Simulation summary

formula & symmetry & system & theory & relative Tl-p weight at the valence band edge of the isolated layer [%] & Cl s-projected share of the lowest unoccupied states of the isolated monolayer [%] & relative Cl-p weight at the conduction band edge of the isolated layer [%] & Hg s-projected share of the lowest unoccupied states of the isolated monolayer [%] & Hg d character at the conduction band minimum of the free-standing monolayer [%] & Tl s-projected share of the lowest unoccupied states of the isolated monolayer [%] \\
\hline
HgTl2Cl8 & C2/m, no. 12 & orbitals: Cl Hg Tl & r²SCAN+rVV10 & 0.00 & 4 & 48 & 1 & 0.00 & 44 \\